Computed values

We ran r2SCAN+rVV10 on a BaSrTi2O6 (110) [perovskite (100)]/tetragonal PbTiO3 (100) junction and found that its work of separation is 2.75 J/m², its shortest distance across is 1.95 Å and its interface dipole is -2.80 eV.

We ran r2SCAN+rVV10 on a Nb3Te (100)/tetragonal YSi2 (001) junction and found that its work of separation is 3.16 J/m², its shortest distance across is 2.46 Å and its contact potential is -0.72 eV.

When a ThP (100)/Li3As (10-11) junction is calculated with r2SCAN+rVV10 (remark: this method failed a lab check: work of separation), the work of separation is 1.18 J/m².

When a Nb3Au (110)/NdZn (110) junction is calculated with r2SCAN+rVV10, the work of separation is 3.29 J/m², the shortest distance across is 2.74 Å and the contact potential is 0.74 eV.

When P42/mmc PtS(101) on F-43m AlAs(100) is calculated with r2SCAN+rVV10, the work of separation is 1.60 J/m², the shortest distance across is 2.24 Å and the interface dipole is -0.32 eV.

When the Co (0001)/NaCl (001) (rock salt structure) interface is calculated with r2SCAN+rVV10 (remark: this method failed a lab check: a work of adhesion's change between two substrates), the work of separation is 0.43 J/m², the work of adhesion (at most twice the metal's surface energy) is 0.43 J/m² and the contact angle is 146 degrees.

When a Ba2HfS4 (001)/BaTe3 (001) junction is calculated with r2SCAN+rVV10, the work of separation is 0.36 J/m², the shortest distance across is 2.61 Å and the interface dipole is -1.24 eV.

When 4H SiC(10-10) on P63mc GaN(10-10) is calculated with r2SCAN+rVV10, the work of separation is 2.61 J/m², the shortest distance across is 1.58 Å and the interface dipole is 0.58 eV.

When the Zr (0001)/LaScO3 (100) (orthorhombic perovskite structure) interface is calculated with r2SCAN+rVV10 (remark: this method failed a lab check: a work of adhesion's change between two substrates), the work of separation is 2.09 J/m², the work of adhesion (at most twice the metal's surface energy) is 2.09 J/m² and the contact angle is 86 degrees.

When the Ni (001)/PdCoO2 (01−11) (delafossite structure) interface is calculated with r2SCAN+rVV10, the work of separation is 2.95 J/m², the work of adhesion (at most twice the metal's surface energy) is 2.95 J/m², the contact angle is 89 degrees and the spacing is 1.26 Å.

When an AlF3 (11-20)/monoclinic HfO2 (10-1) junction is calculated with r2SCAN+rVV10, the work of separation is 1.74 J/m², the shortest distance across is 1.78 Å and the interface dipole is 2.03 eV.

When a HgIn (11-20)/NbO (100) junction is calculated with r2SCAN+rVV10, the work of separation is 2.44 J/m², the shortest distance across is 2.84 Å and the contact potential is 0.61 eV.

We ran r2SCAN+rVV10 on Pnma CaSc2O4(100) on C2/m AlNbO4(001) and found that its work of separation is 1.00 J/m², its shortest distance across is 1.85 Å and its interface dipole is -1.05 eV.

When a BaSnO3 (100)/As2Se3 (010) junction is calculated with r2SCAN+rVV10, the work of separation is 0.54 J/m², the shortest distance across is 2.75 Å and the interface dipole is 0.32 eV.

We ran r2SCAN+rVV10 on a hexagonal La (0001)/MnF2 (100) junction (remark: this method failed a lab check: work of separation) and found that its work of separation is 1.07 J/m².

When the Au (111)/WO2 (100) (tugarinovite structure) interface is calculated with r2SCAN+rVV10, the work of separation is 1.26 J/m², the work of adhesion (at most twice the metal's surface energy) is 1.26 J/m², the contact angle is 88 degrees and the spacing is 2.25 Å.

When a SiSe2 (110)/RbLuS2 (0001) junction is calculated with r2SCAN+rVV10, the work of separation is 0.25 J/m², the shortest distance across is 3.32 Å and the interface dipole is 2.16 eV.

We ran r2SCAN+rVV10 on a TiO2 (100) (P4_2/mnm)/AgCu2PS4 (010) junction and found that its work of separation is 0.23 J/m², its shortest distance across is 2.14 Å and its interface dipole is 0.28 eV.

When an ErAs (100)/AlTaO4 (010) junction is calculated with r2SCAN+rVV10 (remark: this method failed a lab check: work of separation), the work of separation is 0.87 J/m².

We ran r2SCAN+rVV10 on a GeS (100)/Ge2Sb2Te5 (0001) junction and found that its work of separation is 0.34 J/m², its shortest distance across is 3.59 Å and its interface dipole is 0.02 eV.

We ran r2SCAN+rVV10 on a BaAl2Te4 (100)/InGaSb2 (100) [zincblende (110)] junction and found that its work of separation is 0.22 J/m², its shortest distance across is 2.88 Å and its interface dipole is -0.44 eV.

We ran r2SCAN+rVV10 on the CuPd (110)/Mg-terminated KMgF3 (001) (cubic perovskite structure) interface (remark: this method failed a lab check: a work of adhesion's change between two substrates) and found that its work of separation is 0.60 J/m², its work of adhesion (at most twice the metal's surface energy) is 0.60 J/m² and its contact angle is 134 degrees.

When the Sb (0001)/MoC (10−10) (tungsten carbide structure) interface is calculated with r2SCAN+rVV10, the work of separation is 1.06 J/m², the work of adhesion (at most twice the metal's surface energy) is 0.60 J/m², the contact angle is 0 degrees and the spacing is 1.98 Å.

We ran r2SCAN+rVV10 on a Fe2B (101)/Nb5Se4 (100) junction and found that its work of separation is 1.92 J/m², its shortest distance across is 2.30 Å and its contact potential is 0.13 eV.

When Pnma LaYO3(100) on F-43m VFeSb(110) is calculated with r2SCAN+rVV10, the work of separation is 2.09 J/m², the shortest distance across is 1.84 Å and the interface dipole is -1.39 eV.

When a SrN6 (113)/Gd3NbO7 (111) junction is calculated with r2SCAN+rVV10, the work of separation is 1.13 J/m², the shortest distance across is 2.23 Å and the interface dipole is -0.77 eV.

We ran r2SCAN+rVV10 on Pnma Ru2Si(010) on C2/m SrBi2O4(100) (remark: this method failed a lab check: work of separation) and found that its work of separation is 1.01 J/m².

We ran r2SCAN+rVV10 on an AgAlO2 (10-10)/rhombohedral MoS2 (0001) junction and found that its work of separation is 0.43 J/m², its shortest distance across is 2.95 Å and its interface dipole is -0.02 eV.

When Fd-3m ZnGa2O4(100) on Cmme Pb2OClF(010) is calculated with r2SCAN+rVV10, the work of separation is 0.98 J/m², the shortest distance across is 2.36 Å and the interface dipole is -0.41 eV.

When a NiAs (10-10)/ferroelectric orthorhombic HfO2 (110) junction is calculated with r2SCAN+rVV10 (remark: this method failed a lab check: work of separation), the work of separation is 0.82 J/m².

When TiN(001) on Si3N4(10−10) (β-silicon nitride structure) is calculated with r2SCAN+rVV10 (remark: this method failed its lab check), the work of separation is 1.89 J/m², the work of adhesion (at most twice the metal's surface energy) is 1.89 J/m² and the contact angle is 86 degrees.

When a Sn (110)/rhombohedral MoS2 (0001) junction is calculated with r2SCAN+rVV10 (remark: this method failed a lab check: work of separation), the work of separation is 0.38 J/m².